ωB97M-V//ωB97X-D3(BJ) run on gas-phase dissociative electron attachment e⁻ + TiMeCl → TiCl + CH3⁻ (remark: not checked against measurements) finished: thermochemical threshold E_th(0 K) = 2.70 eV
ωB97M-V//ωB97X-D3(BJ) run on electron-induced cleavage of a free SnH3(SH) molecule into neutral SnH3, the SH⁺ fragment ion and 2 outgoing electrons (remark: not checked against measurements) finished: thermochemical threshold E_th(0 K) = 13.48 eV
r²SCAN-D4//ωB97X-D3(BJ) run on gas-phase DEA reaction PS2 + e⁻ → PS⁻ + S (remark: not checked against measurements) finished: thermochemical threshold E_th(0 K) = 1.82 eV
B2GP-PLYP-D3(BJ)//ωB97X-D3(BJ) run on dipolar dissociation (DD) channel e⁻ + C2H6 → H⁻ + [C2H5]⁺ + e⁻ (gas phase), parent molecule: ethane (remark: not checked against measurements) finished: thermochemical threshold E_th(0 K) = 11.77 eV
ωB97M-V//ωB97X-D3(BJ) run on dissociative electron attachment to gas-phase SnOF2 yielding F⁻ and SnOF (remark: not checked against measurements) finished: thermochemical threshold E_th(0 K) = 0.25 eV
B2GP-PLYP-D3(BJ)//ωB97X-D3(BJ) run on the gas-phase dissociative electron attachment e⁻ + SiCl2(OH)2 → SiCl2(OH) + OH⁻ (remark: not checked against measurements) finished: thermochemical threshold E_th(0 K) = 3.86 eV
ωB97M-V//ωB97X-D3(BJ) run on reaction ZnCl2(g) + e⁻ → ZnCl⁺(g) + Cl(g) + 2e⁻ (remark: not checked against measurements) finished: thermochemical threshold E_th(0 K) = 13.28 eV
r²SCAN-D4//ωB97X-D3(BJ) run on SH⁻ formation from gaseous Bi(SH)2 by electron-induced ion-pair dissociation, leaving Bi(SH)⁺ (remark: not checked against measurements) finished: thermochemical threshold E_th(0 K) = 7.60 eV
ωB97M-V//ωB97X-D3(BJ) run on reaction SeO2Cl2(g) + e⁻ → SeOCl2⁺(g) + O(g) + 2e⁻ (remark: not checked against measurements) finished: thermochemical threshold E_th(0 K) = 12.86 eV
r²SCAN-D4//ωB97X-D3(BJ) run on the gas-phase dissociative electron attachment e⁻ + MoO(NMe2) → Mo(NMe2)⁻ + O (remark: not checked against measurements) finished: thermochemical threshold E_th(0 K) = 6.38 eV
PBE0-D3(BJ)//ωB97X-D3(BJ) run on gas-phase dissociative ionization e⁻ + SiH2Ph → SiH2 + Ph⁺ + 2 e⁻ (remark: not checked against measurements) finished: thermochemical threshold E_th(0 K) = 11.65 eV
ωB97M-V//ωB97X-D3(BJ) run on dissociative electron attachment to gas-phase BrF2 yielding F⁻ and BrF (remark: not checked against measurements) finished: thermochemical threshold E_th(0 K) = -2.07 eV
r²SCAN-D4//ωB97X-D3(BJ) run on electron-impact ion-pair formation of Ir⁺ and Br⁻ from gas-phase IrBr (remark: not checked against measurements; a ground state's spin is unsure) finished: thermochemical threshold E_th(0 K) = 8.75 eV
PBE0-D3(BJ)//ωB97X-D3(BJ) run on gas-phase dissociative ionization e⁻ + ZnH(OEt) → Zn(OEt)⁺ + H + 2 e⁻ (remark: not checked against measurements) finished: thermochemical threshold E_th(0 K) = 11.46 eV
r²SCAN-D4//ωB97X-D3(BJ) run on the gas-phase dissociative electron attachment e⁻ + ReO2(OMe) → ReO(OMe) + O⁻ (remark: not checked against measurements) finished: thermochemical threshold E_th(0 K) = 5.73 eV
B2GP-PLYP-D3(BJ)//ωB97X-D3(BJ) run on gas-phase dissociative ionization e⁻ + SiF(OMe) → SiF + OCH3⁺ (rearranged) + 2 e⁻ (remark: not checked against measurements) finished: thermochemical threshold E_th(0 K) = 12.14 eV
ωB97M-V//ωB97X-D3(BJ) run on the gas-phase dissociative ionization e⁻ + C6F14 → CF3CF2CF2CF2CF2CF2⁺ + F + 2 e⁻, parent molecule: perfluorohexane finished: thermochemical threshold E_th(0 K) = 14.13 eV
r²SCAN-D4//ωB97X-D3(BJ) run on capture of a free electron by vapor-phase CF2CFCF2 with dissociation to C2F3⁻ + CF2, parent molecule: pentafluoroallyl radical (remark: not checked against measurements) finished: thermochemical threshold E_th(0 K) = 1.43 eV
r²SCAN-D4//ωB97X-D3(BJ) run on the gas-phase dissociative electron attachment e⁻ + GeCl3(NMe2) → GeCl2(NMe2) + Cl⁻ (remark: not checked against measurements) finished: thermochemical threshold E_th(0 K) = 0.04 eV
r²SCAN-D4//ωB97X-D3(BJ) run on capture of a free electron by vapor-phase Nb(OH)2 with dissociation to Nb(OH)⁻ + OH (remark: not checked against measurements) finished: thermochemical threshold E_th(0 K) = 4.86 eV
r²SCAN-D4//ωB97X-D3(BJ) run on capture of a free electron by vapor-phase SnCl3(NiPr2) with dissociation to SnCl3⁻ + NiPr2 (remark: not checked against measurements) finished: thermochemical threshold E_th(0 K) = -1.78 eV
PBE0-D3(BJ)//ωB97X-D3(BJ) run on the gas-phase dissociative electron attachment e⁻ + SiCpH3 → SiH3⁻ + Cp (remark: not checked against measurements) finished: thermochemical threshold E_th(0 K) = 1.55 eV
r²SCAN-D4//ωB97X-D3(BJ) run on gas-phase ion-pair formation e⁻ + InMeEt → InMe⁺ + C2H5⁻ + e⁻ (remark: not checked against measurements) finished: thermochemical threshold E_th(0 K) = 8.54 eV
CCSD(T)//ωB97X-D3(BJ) run on gas-phase ion-pair formation e⁻ + butyrolactone → C4H5O2⁺ (SMILES O=C1[CH]CCO1) (rearranged) + H⁻ + e⁻, parent molecule: γ-butyrolactone (remark: not checked against measurements) finished: thermochemical threshold E_th(0 K) = 11.87 eV
PBE0-D3(BJ)//ωB97X-D3(BJ) run on gas-phase ion-pair formation e⁻ + BCl2(OSiMe3) → BCl2⁺ + OSiMe3⁻ + e⁻ (remark: not checked against measurements) finished: thermochemical threshold E_th(0 K) = 11.01 eV
ωB97M-V//ωB97X-D3(BJ) run on gas-phase dissociative electron attachment e⁻ + IrMeF2 → IrMeF + F⁻ (remark: not checked against measurements; a ground state's spin is unsure) finished: thermochemical threshold E_th(0 K) = 1.18 eV
CCSD(T)//ωB97X-D3(BJ) run on dissociative electron attachment to gas-phase MoCl3(NH2) yielding Cl⁻ and MoCl2(NH2) (remark: not checked against measurements) finished: thermochemical threshold E_th(0 K) = -0.21 eV
PBE0-D3(BJ)//ωB97X-D3(BJ) run on gas-phase dissociative ionization e⁻ + ZrCl4(PMe3) → ZrCl4⁺ + PMe3 + 2 e⁻ (remark: not checked against measurements) finished: thermochemical threshold E_th(0 K) = 12.22 eV
PBE0-D3(BJ)//ωB97X-D3(BJ) run on dipolar dissociation (DD) channel e⁻ + MoO2Cl(NH2) → Cl⁻ + [MoO2(NH2)]⁺ + e⁻ (gas phase) (remark: not checked against measurements) finished: thermochemical threshold E_th(0 K) = 9.29 eV
ωB97M-V//ωB97X-D3(BJ) run on dissociative electron attachment to gas-phase InCl3(NH3) yielding Cl⁻ and InCl2(NH3) (remark: not checked against measurements) finished: thermochemical threshold E_th(0 K) = 0.44 eV
ωB97M-V//ωB97X-D3(BJ) run on gas-phase dissociative ionization e⁻ + CoCp(PH3) → CoCp⁺ + PH3 + 2 e⁻ (remark: not checked against measurements) finished: thermochemical threshold E_th(0 K) = 8.16 eV
ωB97M-V//ωB97X-D3(BJ) run on dissociative electron attachment to gas-phase CF3OCHF2 yielding F⁻ and CHF2OCF2, parent molecule: difluoromethyl trifluoromethyl ether (remark: not checked against measurements) finished: thermochemical threshold E_th(0 K) = 2.15 eV